Simulation summary

With transition-state theory on optB88-vdW//r2SCAN+rVV10, we obtain for the reaction [C2H5O]* + MoO2Cl2 → Cl* + [C2H5O]MoO2Cl at a full inhibitor layer of ethanol (bound by EtOH → C2H5O* + ½ H2; 5.7 per nm²) on clean (0001) surface of ruthenium (1.57 nm² cell, gas at 10 Pa) (remark: not checked against measurements; a higher saddle may lie on the way; a lower path may exist; from a constrained structure, not a true saddle; the top may be a constrained point on the way into the layer; with estimated vibrations) a log10(k_−1/s⁻¹) for the reverse step at 400 °C of 6.0 and a base-10 logarithm of the reactive sticking coefficient, 400 °C of -3.9.
Calculations on the reaction [CH3O]* + Hf(NMe2)4 → NMe2* + [CH3O]Hf(NMe2)3 (Hf(NMe2)4 = tetrakis(dimethylamido)hafnium) at a full inhibitor layer of trimethoxy(propyl)silane (bound by Si(nPr)(OMe)3 → SiC5H13O2* + CH3O*; 1.7 per nm²) on clean TiN(100) (1.78 nm² cell, gas at 10 Pa) with transition-state theory on rev-vdW-DF2//r2SCAN+rVV10 (remark: not checked against measurements; an unconfirmed saddle; other bonds change too; with estimated vibrations) yield a log10(k_−1/s⁻¹) for the reverse step at 250 °C of 3.6.
With transition-state theory on ωB97M-V//r2SCAN+rVV10, we obtain for the reaction OH* + phenol → OPh* + H2O on amorphous Al2O3 with 7.2 OH/nm² (1.11 nm² cell, gas at 10 Pa) (remark: r2SCAN+rVV10 missed its lab check on sticking probabilities; one patch of a glass that a learned potential made; the slab has a lower form) a log10(k_−1/s⁻¹) for the reverse step at 250 °C of 10.4 and a base-10 logarithm of the reactive sticking coefficient, 250 °C of -1.4.
With transition-state theory on optB88-vdW//r2SCAN+rVV10, we obtain for the reaction SiH2(NEt2)2 → SiH(NEt2)2* + H* (SiH2(NEt2)2 = bis(diethylamino)silane) on bare W(110) (1.13 nm² cell, gas at 10 Pa) (remark: r2SCAN+rVV10 missed its lab check on sticking probabilities) a log10(k_−1/s⁻¹) for the reverse step at 250 °C of 10.1 and a base-10 logarithm of the reactive sticking coefficient, 250 °C of 0.0.